Computed values

We ran r2SCAN + transition-state theory with a kT/h prefactor on V_O defect in the interface region of a-SiO2 on a-InGaZnO4, interface model 2 (5.4 Å into the amorphous SiO2 from interface 1, total charge 0, reaction: Si-Si + HCl → Si-Cl + H-Si) (remark: one path at one site in one model; may include a change elsewhere in the stack; not checked against measurements) and found that its log₁₀ of the forward reaction rate (s⁻¹) including zero-point energy at 125 °C is -7.4, its log₁₀ of the forward reaction rate (s⁻¹) including zero-point energy at 400 °C is 1.1, its log10 of the ZPE-corrected reverse rate constant in s⁻¹ at 125 °C is -3.4 and its log10 of the ZPE-corrected reverse rate constant in s⁻¹ at 400 °C is 3.5.